First-principles data

Task: estimate the LDA on r2SCAN+rVV10 geometries result for a free-standing (-111) slab of monoclinic (P21/c) Hf0.5Zr0.5O2 with 6 cation layers (Hf and Zr in alternate planes, bare, doped with 1 N for O and 1 F for O per 44 Å² cell, dopants in the outermost cation layer) (remark: the same calculation in r2SCAN+rVV10 missed its lab check).
Answer: dopant segregation energy ΔE_seg from the middle of the film (negative when favoured) -0.652 eV per N